First-principles data

At the RPBE//rev-vdW-DF2 level, SiIOCH(CH$_{2}$N(CH$_{3}$)$_{2}$)(CH$_{3}$)* → SiOCH(CH$_{2}$N(CH$_{3}$)$_{2}$)(CH$_{3}$)* + I* on the Si-terminated NiSi$_{2}$(111) surface (remark: not checked against measurements) shows an energy change of the surface reaction, each species adsorbed on its own of -0.11 eV. According to r2SCAN+rVV10 with HSE06 band edges, a Ru substitutional on Ge ($\mathrm{Ru_{Ge}}$) in α-GeSe (remark: less sure for a partly filled d or f shell; a charge may not be stable) has an acceptor level (0/−) above E$_{v}$ of 0.89 eV, an acceptor level (0/−) below E$_{c}$ of 0.46 eV, a double acceptor level (−/2−) above E$_{v}$ of 1.01 eV and a double acceptor level (−/2−) below E$_{c}$ of 0.35 eV.